First-principles data

phenol adsorbed on bare monoclinic ZrO2(-111) (coverage 0.75 per nm², intact) was studied in r²SCAN+rVV10 (remark: at best metastable, as a reacted form is lower in r2SCAN+rVV10), where its shortest bond from adsorbate O to surface Zr equals 2.48 Å, its shortest hydrogen bond (O-H···O, from the adsorbate's H to the acceptor) equals 1.66 Å and its largest change in O-H bond length on adsorption equals 0.056 Å.